When a nanosheet of GaSe (strained +1% along both in-plane axes) is calculated with PET-OMat-S (machine-learned potential), the energy difference ΔE with respect to the unstrained lattice is 1.635 meV/atom and the average in-plane stress σ_2D (+ tensile, − compressive) is 0.811 N/m.

We ran PET-OMAD-S (machine-learned potential) on ordered Sc0.875In0.125N in C2/m (+2.25% uniaxial deformation along [010], cell otherwise fixed) and found that its energy difference ΔE with respect to the unstrained lattice is 6.210 meV/atom and its σ (uniaxial, tension positive) is 7.453 GPa.

We ran GLLB-SC on ordered Ga0.5Al0.5Sb0.25As0.75 in Fmm2 and found that its calculated electronic band gap is 1.2 eV.

We ran PET-OMat-S (machine-learned potential) on a sheet of HfVSe4 (+1% uniaxial strain along a shortest lattice vector) and found that its energy difference ΔE with respect to the unstrained lattice is 0.686 meV/atom and its uniaxial stress as force per unit width (positive for tension) is 0.590 N/m.

We ran rSCAN on rock-salt HfN in Fm-3m (remark: without LO-TO splitting) and found that its highest phonon wavenumber at q = 0 (without LO–TO splitting) is 505 1/cm.

We ran PBEsol on TaSbSe5 in I4mm and found that its average volume per atom is 45 Å³ per atom.

When SnZrSiO6 in P2 is calculated with PBE, the average volume per atom is 21 Å³ per atom.

When InGaAlN3 in P3m1 is calculated with PBE, the orientationally averaged effective hole mass (harmonic average) is 0.521 mₑ.

We ran r²SCAN on corundum-type In2O3 in R-3c ([1-100]–[0001] shear strain: +3%) and found that its energy difference ΔE with respect to the unstrained lattice is 2.357 meV/atom and its τ_shear is 1.960 GPa.

When Cd3SSeTe in P3m1 is calculated with PBE, the E_form is -0.5 eV atom⁻¹.

We ran PW91 on wurtzite AlAs in P6_3mc and found that its second-order elastic constant C33 is 142.5 GPa and its second-order elastic constant C44 is 32.08 GPa.

We ran PBEsol on wurtzite GaAs (ε_biax = +2% in the (10-10) plane, all other strains zero) and found that its energy difference ΔE with respect to the unstrained lattice is 9.210 meV/atom and its direction-averaged in-plane stress σ_ip (positive for tension) is 3.109 GPa.

We ran r²SCAN on TiNbRu4Al2 in R-3m ((0001) in-plane biaxial strain of +0.5%) and found that its calculated electronic band gap is 0.0 eV.

When ordered Mo0.75W0.25S2 in Pmm2 ((010) in-plane biaxial strain of -0.8%) is calculated with PBE+D3(BJ), the orientationally averaged effective hole mass (harmonic average) is 0.739 mₑ, the energy difference ΔE with respect to the unstrained lattice is 2.218 meV/atom and the direction-averaged in-plane stress σ_ip (positive for tension) is -2.375 GPa.

When beta1-Ni3Si ((001) in-plane biaxial strain of -1%) is calculated with GFN1-xTB (tight binding), the average volume per atom is 13 Å³ per atom.

We ran PBEsol on Li2SiWO6 in P4/m and found that its density is 5.651 g/cc, its mean distance to the closest neighbouring atom is 1.908 angstrom, its cell parameter a is 5.019 angstrom, its c lattice constant is 3.753 angstrom and its avg. NN distance at the Si site (6 neighbors) is 1.805 angstrom.